{"compound": "Ba2Y2O5", "space_group": "P4/mmm", "method": "HSE06", "lattice parameter along the a axis [Å]": 4.371, "c lattice constant [Å]": 8.423, "density [g/cm^3]": 5.494, "average nearest-neighbour interatomic distance [Å]": 2.340}